Simulation summary

We ran HSE06 hybrid DFT on the (F(C)–Va(Si)) defect complex in 4H-SiC (4H polytype, charge -2, spin 1/2, on the hexagonal site of Si and the quasi-cubic site of C, about C1 symmetry, nucleus: C with 3 Si at 1.83 to 1.84 Å, with the most spin) and found that its ¹³C hyperfine tensor eigenvalue with the smallest absolute value is 62.8 MHz, its middle principal component of the carbon-13 HFC tensor (ordered by magnitude) is 62.9 MHz, its largest-magnitude principal component of the carbon-13 HFC tensor is 246 MHz and its core contribution to A_iso(¹³C) is -70.1 MHz.